Computed values

| Compound | Symmetry | Theory | Lattice constant a [Å] | Lattice constant b [Å] | Lattice constant c [Å] | Density [g/cm³] | Mean distance to the nearest neighbour [Å] | Β of the conventional cell [°] |
|---|---|---|---|---|---|---|---|---|
| monoclinic SbScSeTe2 | C2/m | HSE06+D3 | 20.32 | 4.037 | 7.364 | 5.530 | 2.758 | 95.35 |